Simulation summary

DFT (PBEsol) predicts that rhombohedral Pb₃MgS₄ (R3̄m, rhombohedral) (remark: doubtful: the gap is so narrow that the bands may be inverted) has a reciprocal of the direction-averaged inverse hole effective mass of 0.176 m₀.
DFT (PBEsol) predicts that monoclinic Al₁₂As₉SbP₂ (Pm, monoclinic) has a reciprocal of the direction-averaged inverse hole effective mass of 0.249 m₀.
DFT (PBE) gives tetragonal ScNbO₄ (scandium orthoniobate) (P4̄m2, tetragonal) a reciprocal of the direction-averaged inverse hole effective mass of 1.426 m₀.
TASK predicts that cubic K2PtBr6 (Fm-3m) (remark: doubtful) has a reciprocal of the direction-averaged inverse hole effective mass of 1.217 m₀.